Computed values

formula; system; theory; remark; ⟨d⟩ of the stretching bonds [angstrom]
hydroxylated α-cristobalite SiO2(101) (single silanols, 4.9 OH/nm²); band of the Si-O stretch of OH bonded to Si (one mode per cell) at the reacting site after the step O-H* + InMe3 → O-InMe2* + CH4, supercell cross-section 1.6 nm²; PBEsol; the product may have lower forms; 1.638